Compound, Space group, Case, Method, Remark, "QB(Au, TS) from Bader charge analysis [e]", Au magnetic moment at the saddle point [μB], Defect relaxation volume in the saddle-point configuration [Å³], Shortest Au–P separation in the transition-state geometry [Å], Shortest Au–Mo separation in the transition-state geometry [Å]
molybdenum phosphide, P-6m2, "vacancy-mediated migration of gold, replacing molybdenum, with a molybdenum-site vacancy as its partner", r2SCAN, a structure wasn't relaxed in its final electronic state, -0.14, 0, 11.6, 2.36, 2.92